Crystal; Symmetry; Functional; Result
orthorhombic BaCdAu2(CN)6; Imm2; r2SCAN; "crystallographic density Dx 3.44 g/cm^3; energy above the lowest-energy combination of other phases 321 meV/atom; cohesive energy 5.22 eV/atom"
La2IrSi3; P6/mmm; PBE; "crystallographic density Dx 7.06 g/cm^3; energy above the lowest-energy combination of other phases -31 meV/atom; cohesive energy 5.82 eV/atom; DOS(EF) 0.34 per eV per atom"